{"formula": "Ni7Ta3(10-1) slab", "sg": "P-1, no. 2", "case": "spin polarization neglected", "xc": "DFT-r2SCAN", "surface formation energy [J/m2]": 2.60}
{"formula": "Ni4B3", "sg": "C2/c", "case": "(001) surface, no spin", "xc": "DFT-r2SCAN", "surface formation energy [J/m2]": 2.11}